When HfTa₂Si₂ [No. 127] is calculated with vdW-DF-C09 (remark: doubtful: it includes the strain energy of another functional's geometry), the formation energy is -0.68 eV per atom. We ran LDA on In₄Ga₃BSb₈ [No. 156] and found that its formation energy is 0.05 eV per atom. When CaCuBi [No. 216] is calculated with PBEsol+D3(BJ) (remark: doubtful: it includes the strain energy of another functional's geometry), the formation energy is -0.50 eV per atom. We ran r²SCAN+rVV10 on ordered Mo₀.₇₅W₀.₂₅O₃ [No. 8] and found that its formation energy is -2.15 eV per atom. When CdBiS2Cl [C2/m] is calculated with PET-OMAD-S (machine-learned potential), the formation energy is -0.68 eV per atom. When ordered Mg₀.₅Cd₀.₅S₀.₇₅Te₀.₂₅ [No. 156] is calculated with PET-OMat-S (machine-learned potential), the formation energy is -0.92 eV per atom. We ran mBEEF on Nb₃VGa₂C₂ [No. 156] (remark: doubtful: it includes the strain energy of another functional's geometry) and found that its formation energy is -0.56 eV per atom. We ran r²SCAN on MoPt₃ [No. 194] and found that its formation energy is -0.25 eV per atom. We ran r²SCAN-L on Sn₇C [No. 215] and found that its formation energy is 0.38 eV per atom. When Hf₄NbS₁₀ [No. 12] is calculated with HSE06+D3(BJ) (remark: doubtful: it includes the strain energy of another functional's geometry), the formation energy is -1.71 eV per atom. We ran LDA on Mo₂Al [No. 164] (remark: doubtful: it includes the strain energy of another functional's geometry) and found that its formation energy is -0.14 eV per atom. We ran OFR2 on CaV₂B₆ [No. 71] and found that its formation energy is -0.60 eV per atom. When CaIrSn [No. 129] is calculated with MACE-MPA-0 (machine-learned potential), the formation energy is -0.54 eV per atom. We ran PBEsol on Fe₆SiGe₂ [No. 189] and found that its formation energy is -0.23 eV per atom. We ran PBEsol+D3(BJ) on ordered Rb₂Te₀.₅S₀.₅Se₂ [No. 8] (remark: doubtful: it includes the strain energy of another functional's geometry) and found that its formation energy is -0.81 eV per atom. When Hf₃TaS₂Se₆ [No. 10] is calculated with rVV10, the formation energy is -1.22 eV per atom.